1. SiCl$_{2}$SiCl$_{3}$* on Si-terminated NbSi$_{2}$(10$\bar{1}$2): r2SCAN+rVV10//rev-vdW-DF2 (remark: the same calculation in rev-vdW-DF2 missed its lab check) formation energy w.r.t. HCl(g) + SiH$_{4}$(g) + H$_{2}$(g) -5.23 eV
2. cyclo[CCHCH$_{2}$CH(O)CHCH](ads) on Ru(10$\bar{1}$5): optB88-vdW//rev-vdW-DF2 (remark: the same calculation in rev-vdW-DF2 missed its lab check) formation energy w.r.t. H$_{2}$O(g) + CH$_{4}$(g) + H$_{2}$(g) 5.05 eV
3. Cl on O's site in amorphous InGaZnO4, at an O site originally bonded to Zn at 1.97 Å, Ga at 2.01 Å, In at 2.11 Å, In at 2.54 Å, Fermi level at the conduction band minimum, against ½Cl2 and ½O2: HSE06 hybrid DFT (remark: a learned potential made the glass; not checked against measurements; one site in one model; includes a lasting rearrangement of the glass) energy of formation for charge state -1 3.21 eV
4. O vacancy near an interface of the Hf$_{0.5}$Zr$_{0.5}$O$_{2}$/SiO$_{2}$/Si(001) stack, 2.2 Å into the amorphous SiO2 from interface 1, the upper (001) face of Si against SiO2, at a site bonded to 2 Si, Fermi level at the VBM of Si, against O2 molecules: r2SCAN meta-GGA (remark: one site in one model; not converged with the cell's size; not checked against measurements) formation energy for a defect charge of +2 7.91 eV, formation energy for a defect charge of +1 6.65 eV
5. CHCC on the Co/Si-terminated (110) surface of CoSi$_{2}$: rev-vdW-DF2 (remark: this method missed its lab check) energy of formation from CH$_{4}$(g) and H$_{2}$(g) 4.37 eV
6. adsorbed CH$_{2}$CC on Rh(211): RPBE//rev-vdW-DF2 (remark: the same calculation in rev-vdW-DF2 missed its lab check) energy of formation from CH$_{4}$(g) and H$_{2}$(g) 3.59 eV
7. adsorbed CH$_{2}$CHO on Cu(111): optB88-vdW//rev-vdW-DF2 (remark: the same calculation in rev-vdW-DF2 missed its lab check) formation energy w.r.t. CH$_{4}$(g) + H$_{2}$O(g) + H$_{2}$(g) 2.47 eV
8. adsorbed MoO(C$_{6}$H$_{6}$) on Mo(321): optB88-vdW//rev-vdW-DF2 (remark: the same calculation in rev-vdW-DF2 missed its lab check) formation energy referenced to solid Mo and gas-phase CH$_{4}$, H$_{2}$O and H$_{2}$ 2.28 eV
9. vacant O site near the boundary between non-crystalline HfO$_{2}$ and non-crystalline InGaZn$_{4}$O$_{7}$, z = 4.3 Å into a-HfO$_{2}$ (z = 0 at interface 2), bonding neighbors: 4 Hf, E$_{F}$ = 0 at the a-InGaZn$_{4}$O$_{7}$ VBM, O$_{2}$ molecules as chemical potential reference: r2SCAN meta-GGA (remark: one site in one model; not converged with the cell's size; a lower structure may be missing; not checked against measurements) formation energy for a defect charge of +2 -0.22 eV
10. CH$_{2}$* on Al-terminated Al$_{3}$Ti(110): RPBE//rev-vdW-DF2 (remark: the same calculation in rev-vdW-DF2 missed its lab check) energy of formation from CH$_{4}$(g) and H$_{2}$(g) 1.25 eV
11. SiOC(CH$_{3}$)(CHC(CH$_{3}$)(O))* on Ir(211): RPBE//rev-vdW-DF2 (remark: the same calculation in rev-vdW-DF2 missed its lab check) formation energy relative to CH$_{4}$(g), H$_{2}$O(g), SiH$_{4}$(g) and H$_{2}$(g) 3.34 eV
12. adsorbed CHC on Co(0001): rev-vdW-DF2 (remark: this method missed its lab check) energy of formation from CH$_{4}$(g) and H$_{2}$(g) 2.36 eV
13. Cl_O in amorphous In-Zn oxide (In:Zn = 2:1), E$_{F}$ = E$_{C}$, relative to ½Cl$_{2}$ and ½O$_{2}$, O site bonded in the pristine host to In at 2.11, 2.14 and 2.16 Å and Zn at 2.39 Å: HSE06 hybrid DFT (remark: a learned potential made the glass; not checked against measurements; one site in one model) energy of formation for charge state +1 1.16 eV
14. N_O in amorphous In-Ga oxide (In:Ga = 1:2), site-averaged, E$_{F}$ at the CBM, relative to ½N$_{2}$ and ½O$_{2}$: r2SCAN meta-GGA (remark: a learned potential made the glass; not checked against measurements, and a related check on crystals missed) energy of formation for charge state +1 5.53 eV, energy of formation for charge state -1 3.81 eV
15. O_i in a-In-Ga-Zn-O (In:Ga:Zn = 2:1:1), site forming a peroxide in charge state 0, one O bonded to Ga (2.09 Å) and In (2.29 Å), the other to two In (2.18 and 2.19 Å), Fermi level at the CBM, relative to ½O$_{2}$: HISS (remark: a learned potential made the glass; not checked against measurements, and a related check on crystals missed; a single hole may be bound too weakly; one site in one model) energy of formation for charge state -1 -0.07 eV
16. substitutional chlorine impurity (Cl_O) in amorphous In-Ga-Zn-O of composition In:Ga:Zn = 5:1:6, site-averaged, E$_{F}$ at the CBM, relative to ½Cl$_{2}$ and ½O$_{2}$: r2SCAN meta-GGA (remark: a learned potential made the glass; not checked against measurements; the sites that gave a value needn't be typical; some sites trap no further electrons; some of its traps are shallow in r2SCAN, and may ionise in a larger cell) energy of formation for charge state -1 3.33 eV